formula & system & method & remark & result \\
\hline
*CHCHCCHO + *O → *CHCHCCO + *OH on Ru(10$\bar{1}$5) & - & harmonic transition-state theory on rev-vdW-DF2 & this method missed its lab check on barriers & log₁₀(k$_1$/s⁻¹), forward step, per site with θ = 1 for each adsorbed reactant, T = 200 °C -4.7; log₁₀(k$_1$/s⁻¹), forward step, per site with θ = 1 for each adsorbed reactant, T = 300 °C -1.5; log₁₀(k$_1$/s⁻¹), forward step, per site with θ = 1 for each adsorbed reactant, T = 400 °C 0.7; log10 of the site-normalized backward rate constant in s⁻¹ at unit coverages, 300 °C 0.3 \\
H–N bond scission in adsorbed NH to give adatoms on Mo(110) precovered with NH at 7.1 nm⁻² & periodic surface cell of 1.12 square nanometres & harmonic transition-state theory on optB88-vdW//rev-vdW-DF2 & the same calculation in rev-vdW-DF2 missed its lab check on clean surfaces' barriers; the layer rearranges into a higher form than its reference, and a lower one may exist; the layer has a lower arrangement that the search missed; the search may have missed a lower arrangement of the layer & log10 of the forward rate coefficient in s⁻¹ at 200 °C 1.6; log10 of the forward rate coefficient in s⁻¹ at 300 °C 3.7; log10 of the forward rate coefficient in s⁻¹ at 400 °C 5.1 \\
reaction Ir(MeCp)(chd)* → Ir(chd)* + (MeCp)* on Ir(111) precovered with 1.2 (MeCp) per nm² & 1.61 nm² cell, chd: 1,3-cyclohexadiene & harmonic transition-state theory on rev-vdW-DF2 & this method missed its lab check on clean surfaces' barriers; the path may rise further; only an estimate, as no saddle converged; may be too fast, as any rise to the separated fragments isn't counted & log10 of the forward rate coefficient in s⁻¹ at 200 °C 2.2; log10 of the forward rate coefficient in s⁻¹ at 300 °C 3.7; log10 of the forward rate coefficient in s⁻¹ at 400 °C 4.8 \\
dissociation of COH* into CO* and H* on Si-terminated hexagonal MoSi$_2$(10$\bar{1}$1) & - & harmonic transition-state theory on RPBE//rev-vdW-DF2 & - & log10 of the forward rate coefficient in s⁻¹ at 200 °C 5.9; log10 of the forward rate coefficient in s⁻¹ at 300 °C 7.1; log10 of the forward rate coefficient in s⁻¹ at 400 °C 8.0; log10 of the site-normalized backward rate constant in s⁻¹ at unit coverages, 300 °C -3.4 \\
the reaction RhCl3* + Zn* → RhCl2* + ZnCl* on Rh(111) & - & harmonic transition-state theory on rev-vdW-DF2 & this method missed its lab check on barriers & log₁₀(k$_1$/s⁻¹), forward step, per site with θ = 1 for each adsorbed reactant, T = 200 °C 11.6; log₁₀(k$_1$/s⁻¹), forward step, per site with θ = 1 for each adsorbed reactant, T = 300 °C 11.8; log₁₀(k$_1$/s⁻¹), forward step, per site with θ = 1 for each adsorbed reactant, T = 400 °C 11.9; log10 of the site-normalized backward rate constant in s⁻¹ at unit coverages, 300 °C 10.8 \\
*CH$_2$CH + *O → *C$_2$H$_2$ + *OH on Cu(111) & - & harmonic transition-state theory on rev-vdW-DF2 & this method missed its lab check on barriers & log₁₀(k$_1$/s⁻¹), forward step, per site with θ = 1 for each adsorbed reactant, T = 200 °C 5.1; log₁₀(k$_1$/s⁻¹), forward step, per site with θ = 1 for each adsorbed reactant, T = 300 °C 6.4; log₁₀(k$_1$/s⁻¹), forward step, per site with θ = 1 for each adsorbed reactant, T = 400 °C 7.4; log10 of the site-normalized backward rate constant in s⁻¹ at unit coverages, 300 °C 1.7 \\